orthorhombic Ni$_{5}$Al$_{3}$ in Cmmm, No. 65, Al-rich by 0.2 at.%, lattice parameter a smaller than b / PBEsol + dilute-defect thermodynamics (remark: the same calculation in r2SCAN missed its lab check on diffusion in compounds; a lower path may exist; a lower form of the defect may exist) / effective activation energy for diffusion along a via the Ni antisite-vacancy pair at 300 °C (formation + migration): 4.79 eV